formula & space group & system & theory & remark & result \\
\hline
hydroxylated α-Al2O3(0001), with 15.3 bridging OH per nm² & - & loss peak (mostly the O-H stretch of OH bonded to two Al; the lower in wavenumber of 2 such) in the infrared difference spectrum (after less before, reacting groups only, field normal to the surface, 20 cm-1 line width) of the step O-H* + Ru(EtCp)2 → O-Ru(EtCp)* + EtCpH, 1.4 nm² cell & r2SCAN+rVV10 & not checked against measurements; the product may have lower forms & IR intensity loss per cell (equivalent single line of the same peak height) 1.2 km/mol \\
α-quartz silicon dioxide & - & oxygen-site nitrogen adjacent to silicon-site aluminum, lowest-energy configuration for each charge state & DFT (r2SCAN) & not checked against measurements & relaxation volume of the defect with charge 0 14.1 Å³ \\
clean β-Ga2O3(010) slab & - & surface Ga atom (bonded to 3 O, and to F of the adsorbate; 0.1 Å below the adsorbate-free surface's top heavy atom; one of 3 alike) beside intact adsorbed MoF6, surface coverage 0.73 nm⁻² & r2SCAN+rVV10 & the surface is metastable, as it has a lower form; partly dissociated, with a bond stretched by over 18%; at best metastable, as a reacted form is lower; a bond of the surface opens & shortest Ga–O bond length 1.75 angstrom; distance from Ga to its farthest bonded O neighbor 1.90 angstrom; Ga–F bond length to the adsorbate 1.86 angstrom \\
Si(111), with one Cl on each top Si atom & - & surface Si atom (bonded to 3 Si, and to F of the adsorbate; 5.4 Å below the adsorbate-free surface's top heavy atom) beside reacted F2 (split into 2 × F (on Si)), coverage 0.87 per nm² & r2SCAN ΔSCF on r2SCAN+rVV10 geometries & other products may be lower & Si 2p3/2 binding energy (referenced to the vacuum level of the adsorbate-free surface, calibrated to one measured line) 106.24 eV; Si 2p3/2 chemical shift referenced to the substrate's own Si 2p3/2 line 1.17 eV; initial-state contribution to the Si 2p3/2 core-level shift relative to the substrate peak 0.83 eV; ΔBE_final(Si 2p3/2) vs. substrate peak 0.34 eV \\
NH2/H-terminated AlN(10-10) (one NH2 per surface Al, one H per surface N) & - & reaction N-AlCl2* + NH3 + NH3 → N-AlCl(NH2)* + NH3·HCl (co-reactant's ligand exchange; following N-H* + AlCl3 → N-AlCl2* + HCl; the grafted Al is bonded to one N and two NH2 of the surface), calculated in a cell of 0.93 square nanometers & r2SCAN+rVV10 & - & ZPE correction to the activation energy relative to the adsorbed state -0.02 eV; ZPE contribution to the barrier height measured from the separated reactants 0.15 eV; zero-point correction to the co-adsorption energy of both molecules before reaction 0.17 eV \\
a-InGaZnO (In:Ga:Zn = 2:1:3) & - & In atom (bonded to 6 O at 2.18 to 2.24 Å), pristine, quenched model 4 & LAK on r2SCAN geometries & such values missed their lab check, which had only other elements; a learned potential made the glass; the sign means little, as η is near 1 & ¹¹⁵In nuclear quadrupole coupling constant (C_Q) -129 MHz \\
2-atom Pt cluster on the β-Si3N4(10-10) surface with NH2 and NH groups at 4.5 and 4.5 per nm², respectively & - & before reaction with the surface & r2SCAN+rVV10 & this method missed its lab check; may include a change of the surface itself; an atom lies within the surface; a lower flat form between the capping groups may have been missed & ΔE(upright or heaped − flat-lying) 0.36 eV \\
4H-SiC & P63mc & As on Si's site next to Si on C's site, 4H polytype, charge -1, on the C site with 4 Si at 1.88 to 1.90 Å and the Si site with 4 C at 1.88 to 1.89 Å, atom: As with 3 C at 2.06 to 2.07 Å and 1 Si at 2.23 Å, part of the defect & r2SCAN ΔSCF & such values missed their lab check & As 3d BE shift referenced to the arsenic-on-silicon defect with charge +1 -2.85 eV; initial-state contribution to the As 3d core-level shift relative to substitutional As on the Si site in charge state +1 -2.51 eV; final-state relaxation contribution to the As 3d BE shift (reference: As on the Si sublattice at charge +1) -0.34 eV \\
anatase (titania) & - & oxygen-site nitrogen, total magnetization (μB): 2 for q = +3, 1 for q = +2, metastable minimum for q = +2 & hybrid DFT (HSE06) & one charge is never the lowest (negative U); the host also self-traps holes; such barriers missed their lab check, and real ones can be far lower & classical hole capture barrier at charge +2 from the configuration coordinate diagram 0.11 eV; Marcus-theory energy barrier to hole capture, initial charge +2 0.09 eV \\
N-on-O substitutional defect near the amorphous HfO2/amorphous InGaZn4O7 heterointerface & - & site in the amorphous InGaZn4O7 film, 1.9 Å off interface 2, bonds to 1 gallium, 1 indium and 2 zinc & HISS & one site in one model; a metastable level in HSE06; includes a wider rearrangement of the stack; not converged with the cell's size; the same calculation in HSE06 missed its lab check & defect level (+2/+1) above EV of a-InGaZn4O7 1.96 eV; defect level (+1/0) above EV of a-InGaZn4O7 1.41 eV; defect level (0/-1) above EV of a-InGaZn4O7 2.07 eV \\
amorphous InGaZnO4 with 6.9 OH per nm² & - & band of the O-H stretch of OH bonded to Ga (one mode per cell) at the reacting site before the step O-SiH3* + H2O → O-SiH2(OH)* + H2 (earlier: SiH3(NiPr2) binds at O-H and loses NiPr2 as HNiPr2), 1.2 nm² cell & rev-vdW-DF2 & one small patch, and a learned potential made the glass & bond length averaged over the stretching bonds 0.973 angstrom \\
tetragonal germanium oxide & - & germanium-site aluminum adjacent to germanium-site aluminum, charge -1, spin 1/2, about Cs symmetry, nucleus: O with 2 Ge at 1.85 to 1.87 Å and 1 Al at 1.91 Å, 2.67 Å from the atom with the most spin, mean of 2 alike & hybrid DFT (HSE06) & - & isotropic ¹⁷O hyperfine constant A_iso -5.21 MHz; anisotropic ¹⁷O hyperfine coupling constant b (A∥ = a + 2b) -4.91 MHz; ¹⁷O NQCC 6.90 MHz; asymmetry parameter η 0.36; atomic spin population (Voronoi partitioning) 0.025 electrons; l = 0 projected spin population in the atom's PAW sphere 0.001 electrons \\